Cd3Zn2Se5 (Cm) | r2SCAN+D3(BJ)-ATM | E_f -0.77 eV per atom
rhombohedral BiO₆Sr₃ (R-3, rhombohedral), neutral strontium-on-bismuth antisite defect (site 2 of 2), 40-atom simulation cell, with respect to the elemental phases | GGA-PBEsol | formation energy 2.63 eV
2Ha-Se₂Ta, substitutional ruthenium on the tantalum site, 1/8 substitution | HSE06+D3(BJ) (remark: doubtful: it includes the strain energy of another functional's geometry) | ΔE_sub 0.06 eV
(111)-oriented cubic In₂Rh surface (Fm-3m, cubic), t_film = 14.5 Å | HSE | theoretical Eg 0.00 eV